Calculated properties

Crystal & Space group & Case & Functional & VBM depth below vacuum [eV] \\
\hline
InAl4P4As (11-20) surface & R3m & thickness t = 4.0 Å & HISS & 6.66 \\
MgTi3O6 & - & (11-20) film, roughly 8 angstroms thick, using the ordered phase's crystallographic axes, outermost oxygen atoms replaced by selenium & DFT-PBEsol & 5.14 \\
RaCd2P2 (100) surface & I4/mmm & thickness t = 8.5 Å & sX-LDA & 3.87 \\
Na2TiO3 & - & (001) film, with a thickness of about 8 Å & MGGAC & 5.48 \\
KLaSSe (11-20) surface & R3m & thickness t = 10.8 Å & DFT-PBEsol & 4.33 \\
Ga2AsBi (110) surface & I-42d & thickness t = 6.4 Å & DFT-HSE06 & 4.74 \\
MoCoSi (110) surface & F-43m & thickness t = 7.8 Å & DFT-PBEsol & 4.86 \\
Si2GeSn (100) surface & Ama2 & 6.0 Å thick hydrogen-passivated film & DFT (LDA) & 4.69 \\
In2TeS (110) surface & Pmn21 & thickness t = 12.5 Å & DFT-r2SCAN & 5.36 \\
MgSc2SnO6 (10-10) surface & P-3m1 & thickness t = 11.6 Å & BLYP & 5.04 \\
BaAu2SnS4 (010) surface & I222 & thickness t = 11.5 Å & PBEsol+D3(BJ) & 6.00 \\
Fr2TaOCl5 (100) surface & I4mm & thickness t = 10.6 Å & SOGGA & 6.49 \\
PbGe2Br6 & - & neutral Br vacancy (next to 2 Ge and 1 Pb) in a sheet, 27-atom cell & HISS & 5.20 \\
MgVI4 & P2/m & sheet, 2 monolayers & rVV10 & 4.80 \\
Al5P3As2 (100) surface & C2 & thickness t = 13.2 Å & DFT-PBEsol & 5.06 \\
FrCuO2 & Cmcm & (100) surface, 13.7 Å film & DFT-PBEsol & 3.61 \\